First-principles data

Au3Sb in No. 62, 121Sb Mössbauer spectrum by r2SCAN meta-GGA -> antimony isomer shift referenced to InSb -2.57 mm/s, e²qQ for Sb -1.14 mm/s, V_zz(Sb) 2.59 ×10²¹ V/m², asymmetry parameter η of the Sb EFG tensor 0.06
RhBa2Sb in No. 38, 121Sb Mössbauer spectrum by r²SCAN+rVV10 -> antimony isomer shift referenced to InSb 1.46 mm/s, e²qQ for Sb 2.74 mm/s, V_zz(Sb) -6.24 ×10²¹ V/m², asymmetry parameter η of the Sb EFG tensor 0.28
ZnSr2SbAs in No. 36, 121Sb Mössbauer spectrum by r²SCAN+rVV10 -> antimony isomer shift referenced to InSb 1.14 mm/s, e²qQ for Sb 9.99 mm/s, V_zz(Sb) -22.8 ×10²¹ V/m², asymmetry parameter η of the Sb EFG tensor 0.68
AgPd2Sb2 in No. 12, 121Sb Mössbauer spectrum by r2SCAN meta-GGA -> antimony isomer shift referenced to InSb -1.12 mm/s, e²qQ for Sb -2.69 mm/s, V_zz(Sb) 6.13 ×10²¹ V/m², asymmetry parameter η of the Sb EFG tensor 0.59